r²SCAN+rVV10 shifted to the HSE06 gap gives AlKS₄Si (I4̄) a photon energy hν at the 1 per micron onset of direct absorption of 5.10 eV, a calculated optical absorption onset relative to E_g of 0.09 eV, a photon energy hν at the 10 per micron onset of direct absorption of 5.28 eV, a 589 nm absorption coefficient due to k-conserving transitions of 0.00 per μm and an ideal solar cell efficiency for a 0.5 μm thick absorber with direct absorption only of 0.0 %.
r2SCAN meta-GGA gives FeMgSc₂ (P4/mmm) a Drude plasma energy ħΩ_p of 3.87 eV, a v_F,rms of 3.93 ×10⁵ m/s, an electrical resistivity times electron MFP of 14.8 ×10⁻¹⁶ Ω m², a smallest principal plasma frequency of 3.23 eV, a max. plasma freq. of 4.16 eV and a ρ × λ (best axis) of 12.7 ×10⁻¹⁶ Ω m².
r2SCAN meta-GGA gives AgPbY (P6̄2m) a real part of the dielectric function at 633 nm of 11 and a dielectric loss factor ε″ at 633 nm wavelength of 21.
r2SCAN meta-GGA gives AgCu₂PdSc₄ (R3̄m) an ε_2^inter(0.5 eV) of 71, an ε_2^inter(0.75 eV) of 20, an ε_2^inter(1 eV) of 9.9, an ε_2^inter(1.25 eV) of 5.5, an ε_2^inter(1.5 eV) of 6.7 and an ε_2^inter(2 eV) of 6.1.
r2SCAN meta-GGA predicts that AgSr₂Zn₂ (C2/m) has a Drude plasma energy ħΩ_p of 3.32 eV, a v_F,rms of 4.41 ×10⁵ m/s, an electrical resistivity times electron MFP of 21.8 ×10⁻¹⁶ Ω m², a smallest principal plasma frequency of 2.44 eV, a max. plasma freq. of 3.86 eV and a ρ × λ (best axis) of 16.4 ×10⁻¹⁶ Ω m².
r²SCAN+rVV10 predicts that AlP₂RbS₇ (C2) has a formation energy per atom of -0.8 eV per atom.
r²SCAN+rVV10 shifted to the HSE06 gap gives AsCl₆CuFr₂ (Fm3̄m) a 589 nm absorption coefficient due to k-conserving transitions of 0.00 per μm and an ideal solar cell efficiency for a 0.5 μm thick absorber with direct absorption only of 3.7 %.
r2SCAN meta-GGA predicts that CsF₅OTiZn (Imma) has a conduction-band effective mass of 2.00 m_e.